First-principles data

HSE06 ΔSCF on r²SCAN geometries run on amorphous InGaZnO_x (In/Ga/Zn molar ratio 3/2/1), no defects introduced (remark: such values missed their lab check; a learned potential made the glass) finished: ΔΔE_B(O 1s − Ga 2p), site mean, relative to crystalline β-Ga2O3, averaged over 8 quenched samples = -0.36 eV, mean O 1s minus Ga 2p BE difference, change relative to crystalline β-Ga2O3 (min over 8 quenched samples) = -0.41 eV, change in the mean O 1s − Ga 2p binding-energy difference relative to crystalline β-Ga2O3, highest of 8 quenched samples = -0.26 eV, 1σ scatter of the shift in mean BE(O 1s) − mean BE(Ga 2p) over 8 quenched structures = 0.05 eV, change in the average core-level binding-energy difference O 1s minus In 3d from crystalline In2O3, average of 8 quenched samples = 0.06 eV, shift in mean EB(O 1s) − EB(In 3d) with respect to crystalline In2O3, lowest of 8 quenched samples = -0.04 eV
HSE06 ΔSCF on r²SCAN geometries run on a-Ga-Zn-O (cation ratio Ga:Zn = 1:5), sample 3, generated by quenching, no defect introduced (remark: such values missed their lab check; a learned potential made the glass) finished: change in the average O 1s − Ga 2p binding energy difference relative to crystalline β-Ga2O3 = -0.24 eV, shift in mean XPS binding energy difference (O 1s − Zn 2p), referenced to crystalline ZnO = -0.26 eV
r²SCAN ΔSCF run on a-In-Ga-O (cation ratio In:Ga = 3:1), no defects introduced (remark: such values missed their lab check; a learned potential made the glass) finished: ΔΔE_B(O 1s − Ga 2p), site mean, relative to crystalline β-Ga2O3, averaged over 8 quenched samples = -0.43 eV, mean O 1s minus Ga 2p BE difference, change relative to crystalline β-Ga2O3 (min over 8 quenched samples) = -0.51 eV, change in the mean O 1s − Ga 2p binding-energy difference relative to crystalline β-Ga2O3, highest of 8 quenched samples = -0.34 eV, 1σ scatter of the shift in mean BE(O 1s) − mean BE(Ga 2p) over 8 quenched structures = 0.06 eV, change in the average core-level binding-energy difference O 1s minus In 3d from crystalline In2O3, average of 8 quenched samples = -0.03 eV, shift in mean EB(O 1s) − EB(In 3d) with respect to crystalline In2O3, lowest of 8 quenched samples = -0.09 eV